First-principles data

Calculations on Co$_6$CrGa$_5$ [Cmmm] with r2SCAN meta-GGA yield an occupation n_4p per Ga atom of 2.4 and a gallium 4p band centre (filled states only, Fermi level at zero) of -4.38 eV.

With r2SCAN meta-GGA, we obtain for B$_2$GeO$_8$Sm$_2$ [Pbcn] an occupation n_5d per Sm atom of 1.1, a samarium 5d band centre (filled states only, valence band top at zero) of -2.51 eV, an occupation n_4s per Ge atom of 0.6, a germanium 4s band centre (filled states only, valence band top at zero) of -7.10 eV, an occupation n_4p per Ge atom of 1.0 and a germanium 4p band centre (filled states only, valence band top at zero) of -3.93 eV.